Simulation summary

crystal; system; functional; remark; result
the aqueous cleavage of the Si-C bond of Si(CH3)3-CH3 (a cluster model of a low-k organosilicate) by F⁻; 3 further explicit waters, etchant at 1 mol/L, direct path with no adduct; PBE0-D3(BJ)/SMD//B3LYP-D4; this method missed its lab check; "Gibbs energy of the reactant complex relative to the separated reactants (25 °C) 28.8 kJ/mol; Gibbs energy of the transition state relative to the separated reactants (Si-F forms, Si-C breaks and 2 H transfers, 25 °C) 202.5 kJ/mol; Gibbs energy of the product complex relative to the separated reactants (25 °C) 2.2 kJ/mol"
H-passivated Ge(100)-2×1 surface made up of H–Ge–Ge–H dimers; "band of the C-H stretch of CH3 bonded to N (the lower in wavenumber of 2 such; 2 modes per cell) at the reacting site after the step Ge-H* + SiMe3(NMe2) → Ge-NMe2* + SiHMe3, 1.3 nm² cell"; r2SCAN+rVV10; the product may have lower forms; "mean length of the stretching bonds 1.104 Å; Cartesian force constant between the bond's two atoms (along the bond) 26.6 eV/Å²"
gas-phase reaction Co(thd)3 → Co(thd)2 + thd; thd: 2,2,6,6-tetramethyl-3,5-heptanedionato; ωB97M-V//PBE0-D3(BJ); "not checked against measurements; the functionals disagree widely"; "bond dissociation enthalpy at 298 K 222.1 kJ/mol; Gibbs energy of reaction at 298 K and 1 bar 141 kJ/mol; Gibbs energy of reaction at 500 K and 1 bar 86 kJ/mol; Gibbs energy of reaction at 700 K and 1 bar 31 kJ/mol"
barium-doped HfO₂, antipolar orthorhombic phase (Pbca), 9.38% of cation sites doped, 4.69% of oxygen sites vacant as compensation; stress-free, one quasi-random Hf29Ba3O61 cell; DFT (PBEsol); "not checked against measurements; a more distorted form of the stress-free polar phase is lower"; energy relative to the polar Pca21 phase -37.7 meV per formula unit
8-formula-unit perovskite BaTiO₃ cell containing 2 Nb in place of Ti and 1 vacant Ba site; lowest arrangement found, stress-free, space group Cm, pseudocubic axes a ≤ b ≤ c; DFT (PBEsol); the same calculation in PBEsol on the r2SCAN+rVV10 structure missed its lab check; "optical permittivity along a 5.95; optical permittivity along b 5.95; optical permittivity along c 5.92"
N at the coincidence interface of Ru(0001) with Ti(0001); one solute atom per 1.01 nm², matched at 16:13 surface cells, rotated by 13.9°, Ti strained by 2.2% and 2.2%; DFT (r2SCAN); "not checked against measurements; an idealized interface, with no sites tried inside the Ti"; segregation energy from an interstitial site in bulk Ru (negative if bound) (most stable site) -3.92 eV
a-InGaZnO (In:Ga:Zn = 2:1:3); "H atom (neighbours Zn at 1.70 Å (which has 4 O), In at 2.02 Å (5 O); nearest O at 2.28 and 2.49 Å) with the most spin in its sphere at interstitial H (charge 0; as H on metal; nearest metals Zn at 1.7 Å, In at 2.0 Å, Zn at 2.8 Å, Zn at 2.9 Å and Zn at 3.0 Å)"; HSE06 on r2SCAN geometries; "a learned potential made the glass; the structure isn't a minimum in HSE06; this form is never the stable one in HSE06"; "isotropic ¹H hyperfine coupling 801 MHz; principal ¹H hyperfine value (smallest in size) 799 MHz; principal ¹H hyperfine value (middle in size) 799 MHz; principal ¹H hyperfine value (largest in size) 805 MHz"
Pca2₁ ZrO₂ with 6.25% Te on the cation sites; stress-free, one quasi-random Zr30Te2O64 cell, single domain, axis 1 the long one and 3 along the polarization as counted from fluorite; DFT-LDA; not checked against measurements; "piezoelectric constant e33 -1.38 C/m²; piezoelectric constant e31 -1.25 C/m²; piezoelectric constant e32 -1.45 C/m²; piezoelectric constant e15 -0.21 C/m²; piezoelectric constant e24 0.71 C/m²"